First-principles data

Compound, System, Theory, Remark, Pair interaction energy at an interatomic distance of 0.125 Å [eV], Pair interaction energy at an interatomic distance of 0.15 Å [eV], Pair interaction energy at an interatomic distance of 0.2 Å [eV], Pair interaction energy at an interatomic distance of 0.25 Å [eV], Pair interaction energy at an interatomic distance of 0.3 Å [eV], Pair interaction energy at an interatomic distance of 0.35 Å [eV]
single gas-phase pair of neutral Be and La atoms, "pair energy minus the sum of the isolated-atom energies, lowest state found", scalar-relativistic MP2, not checked against measurements, 10283.2, 7501.0, 4367.7, 2717.8, 1791.7, 1246.5